Calculated properties

| compound | space group | case | measured | theory | remark | result |
|---|---|---|---|---|---|---|
| BiLuYO2 | Cmmm | 1/1 superlattice | - | LAK | - | computed bandgap energy 0.0 eV |
| purple plague (AuAl2) | Fm-3m | - | band gap = 0 eV (a metal, no gap) | LDA+SOC | - | computed bandgap energy 0.0 eV |
| ordered In0.5Ga0.25Al0.25As | Cm | - | - | PBEsol0 | - | computed bandgap energy 1.5 eV |
| AuNi2Y2 | Cmmm | - | - | PET-OMat-S (machine-learned potential) | - | elastic-constant Debye temperature T_D 242.9 K |
| Ta6RhSb | P-4m2 | 2 + 2 superlattice | - | DFT-HSE06 | - | density of states within about 0.4 eV of the Fermi energy 0.552 states/eV per atom |
| PbRuNbLi | F-43m | - | - | DFT-r2SCAN | - | electron band mass 0.43 m_e |
| Ca4Cu3Ag3Ga2 | R-3m | 2 + 2 superlattice | - | DFT-r2SCAN | - | cell volume per atom 20 A^3/atom |
| RuFe2Cr | I-4m2 | - | - | DFT-PBEsol | doubtful | density of states within about 0.4 eV of the Fermi energy 1.094 states/eV per atom; spin polarization near E_F 9.96 %; highest spin moment of any atom 1.624 μB |
| ordered V2In0.5Ga0.5C | P-6m2 | 1/1 superlattice | - | SCAN | doubtful: it includes the strain energy of another functional's geometry | ΔH_f -0.5 eV atom⁻¹ |
| ScGaNb2O8 | P2 | 1 + 1 superlattice | - | DFT-HSE06 | - | cell volume per atom 11 A^3/atom |
| LiNbO3-type lithium tantalate | - | - | - | DFT-r2SCAN | - | electron band mass 1.09 m_e |
| ordered Cd0.5Zn0.25Hg0.25S | Pc | 2/2 superlattice | - | Stillinger-Weber (force field) | - | cell volume per atom 24 A^3/atom |
| B2 AlPt | - | - | - | SCAN | - | cell volume per atom 14 A^3/atom |
| W2VSi3C6 | P3m1 | - | - | DFT-r2SCAN | - | crystal density 6.994 g/cm³; average nearest-neighbor distance 1.919 Å; lattice constant a 3.102 Å; lattice parameter c 16.38 Å; average distance from W to its 4 nearest neighbors 2.049 Å |
| TaLiO2 | P6_3/mmc | - | - | DFT-r2SCAN | - | computed bandgap energy 2.1 eV |
| Sb2SSe2 | - | sheet | - | optB88-vdW | - | electron affinity χ 5.1 eV |